Computed values

At the r2SCAN+rVV10 level, Pm-3m LaAlO3(110), distorted by relaxation, on Fm-3m Ir(110) (remark: this method missed its lab check) shows an electronic permittivity of the film along the normal of 4.47.

At the r2SCAN+rVV10 level, a trigonal GeO2(10-10)/1L MoS2 junction (remark: this method missed its lab check) shows an electronic permittivity of the film along the normal of 2.99.

According to r2SCAN+rVV10, a tetragonal HfSiO4(101)/cubic Cu(100) junction (remark: this method missed its lab check) has an electronic permittivity of the film along the normal of 3.77.

According to r2SCAN+rVV10, I-42m Zr3GeO8(001) on I4/mmm WSi2(001) (remark: this method missed its lab check) has an electronic permittivity of the film along the normal of 4.56.